First-principles data

PtPdNi2Si2(11-20) (space group P3m1), t_film = 3.9 Å
functional: MACE-MPA-0 (machine-learned potential)
surface energy per unit area: 1.30 J m-2

hcp Sr (space group P63/mmc), (10-10) surface, 10.8 Å film
functional: SevenNet-l3i5 (machine-learned potential)
surface energy per unit area: 0.10 J m-2